Simulation summary

formula  symmetry  system  theory  remark  result
tetragonal NbTi2CN2  I4/mmm  -  PBEsol  -  formation energy from the elements -1.4 eV/atom
haydeeite (MgH6Cu3O6Cl2)  -  neutral antisite Mg on the Cu sublattice, 36-atom cell, chemical potentials of the pure elements  r2SCAN  -  formation energy -4.5 eV
orthorhombic Pd2Co  Immm  (001) facet, 16.2 Å thick film  r2SCAN  -  density of states N(E) averaged over approximately EF ± 0.2 eV 0.618 states/eV per atom; electron spin polarization in an energy window around EF -56.88 %; maximum atom-resolved spin moment 2.289 μ_B
tetragonal Zn3Au2Rh  P4/mmm  neutral Zn vacancy (14-fold site), 24-atom cell, chemical potentials of the pure elements  PET-OMAD-S (machine-learned potential)  -  formation energy 0.9 eV
monoclinic Ir2SbAsS2  P21  -  LDA  doubtful: it includes the strain energy of another functional's geometry  formation energy from the elements -0.6 eV/atom
tetragonal TaCuLi2Te4  P-42m  -  HSE06  -  calculated bandgap energy 2.1 eV
V2CoAl  I4/mmm  neutral Al vacancy, 32-atom cell, from the pure elements  MACE-MPA-0 (machine-learned potential)  -  formation energy 3.3 eV
orthorhombic barium disilicide  -  Cu replacing Si (site 2 of 3), 1/16 substitution  LDA  doubtful  total spin magnetic moment of the cell 0.000 μ_B; maximum atom-resolved spin moment 0.000 μ_B
tetragonal Au2YMg2  I4/mmm  (100) facet, 6.1 Å thick film  r2SCAN  -  γ_surf 1.0 J/m²
orthorhombic SrKBr3  Cmcm  -  r2SCAN  -  formation energy from the elements -2.4 eV/atom
hexagonal neptunium diboride  P6/mmm  -  OFR2  -  density of states N(E) averaged over approximately EF ± 0.4 eV 0.843 states/eV per atom; maximum atom-resolved spin moment 1.886 μ_B
SnGeBi4Te8  -  Zr replacing Bi (site 2 of 2) in a sheet, 1/8 substitution  N12  -  calculated maximum gap around the Fermi energy 0.847 eV; calculated HOMO-LUMO energy gap ΔEHL 0.000 eV
rhombohedral Ru2Zn5Ca3O12  R32  -  PBEsol  -  magnetization M 0.2 μ_B/atom
triclinic Ga2Au8Mg  P-1  neutral antisite Ga on the Au sublattice (site 4 of 4), 33-atom cell, chemical potentials of the pure elements  LDA  doubtful: it includes the strain energy of another functional's geometry  formation energy 0.1 eV
monoclinic Al2GaTi3  C2/m  (100) facet, 16.9 Å thick film  PBEsol  -  density of states N(E) averaged over approximately EF ± 0.2 eV 1.022 states/eV per atom
tetragonal ZnPdNbTi  P4mm  neutral interstitial O, cell size N_atoms = 32  HSE06  -  density of states N(E) averaged over approximately EF ± 0.4 eV 0.490 states/eV per atom
SrReO3  C2/m  (100) surface, 12.3 Å film  PBEsol  -  VBM depth below vacuum 3.2 eV
rhombohedral Mn3ZnO7  R-3  Cd replacing Zn, 1/4 substitution  vdW-DF-cx  not the ground state; doubtful: it includes the strain energy of another functional's geometry  energy of substitution 1.1 eV
tetragonal Th2Ge  I4/mcm  (101) facet, 4.6 Å thick film  r2SCAN+rVV10  -  vacuum work function 3.3 eV
hexagonal SnNiLa3  P63/mmc  (10-10) facet, 6.4 Å thick film  HISS  -  vacuum work function 3.1 eV
tetragonal GaTiMg2  P4/mmm  Ta replacing Ti, 1/8 substitution  PBEsol  -  energy of substitution 0.8 eV
rhombohedral WTaTi3C5  R3m  -  r2SCAN+SOC  -  density of states N(E) averaged over approximately EF ± 0.4 eV 0.285 states/eV per atom
trigonal Hf8C3N3S2  P-3m1  neutral C vacancy (site 2 of 2), 48-atom cell, chemical potentials of the pure elements  mBEEF  doubtful: it includes the strain energy of another functional's geometry  formation energy 2.3 eV
hexagonal PdTiGe  P63mc  (11-20) facet, 4.2 Å thick film  TM  -  vacuum work function 4.5 eV
tetragonal TlS  I4/mcm  (101) surface, 10.2 Å film  PBEsol  -  γ_surf 0.3 J/m²
trigonal Zn3CdBe4Te8  P3m1  neutral Be vacancy (site 2 of 4), 48-atom cell, chemical potentials of the pure elements  SevenNet-l3i5 (machine-learned potential)  -  formation energy 1.3 eV
hexagonal ScLuY2O6  P-6m2  N replacing O (next to 3 Lu), 1/18 substitution  r2SCAN+rVV10  doubtful: it includes the strain energy of another functional's geometry  energy of substitution 5.4 eV
monoclinic Ga4ZnGeN6  Cm  B replacing Ga (site 1 of 2), 1/12 substitution  PET-OMat-S (machine-learned potential)  -  energy of substitution 0.6 eV
monoclinic Mo3TeSSe4  Cm  -  HSE06+D3(BJ)  doubtful: it includes the strain energy of another functional's geometry  energy of mixing ΔE_mix (reference states: Mo3S2Se4 and Mo3Te2Se4, both in space group Cm) 1.597 meV/atom
cubic MnCrVGe  F-43m  neutral antisite vanadium on the Mn sublattice, cell size N_atoms = 32  PBEsol  -  density of states N(E) averaged over approximately EF ± 0.4 eV 0.851 states/eV per atom; electron spin polarization in an energy window around EF -34.00 %; total spin magnetic moment of the cell 10.5 μ_B; maximum atom-resolved spin moment 1.083 μ_B
orthorhombic Au5Hf  Cmmm  (100) facet, 13.0 Å thick film  HSE06  doubtful  density of states N(E) averaged over approximately EF ± 0.2 eV 0.372 states/eV per atom
monoclinic CoMnO4  C2/m  sheet, number of layers: 1  r2SCAN+D3(BJ)  -  cleavage energy Ecl 0.3 J/m²